Simulation summary

We ran r2SCAN ΔSCF on r2SCAN+rVV10 geometries on an O atom (in C12H15HfO; bonded to H and Hf; accepting 2 H bonds from O) of the adsorbed product of the step O-Hf(MeCp)2(OMe)* + H2O + H2O → O-Hf(MeCp)2(OH)* + MeOH + H2O (earlier: Hf(MeCp)2Me(OMe) binds at O-H and loses Me as CH4) on α-cristobalite SiO₂(101) with 4.9 Q³ silanols/nm² (areal coverage of 0.61 per square nanometer) (remark: its lab check passed, but had no case like this; the product may have lower forms) and found that its core-level O 1s binding energy (from the vacuum level of the adsorbate-free surface, calibrated to one measured line) is 537.47 eV, its core-level O 1s binding-energy shift (relative to the substrate's own line) is -0.50 eV, its initial-state part of the O 1s shift (relative to the substrate's own line) is -0.09 eV and its final-state (screening) part of the O 1s shift (relative to the substrate's own line) is -0.41 eV.